Q: What does r²SCAN give for tetragonal TeZr$_3$ in I$\bar{4}$?
A: The enthalpy of formation is -0.6 eV atom⁻¹.

Task: estimate the r2SCAN+rVV10 with HSE06 band edges result for the boron phosphide (110)/silicon carbide (110) (F$\bar{4}$3m) heterojunction.
Answer: valence-band offset (film minus the substrate) 1.56 eV and conduction-band offset (film minus the substrate) 1.29 eV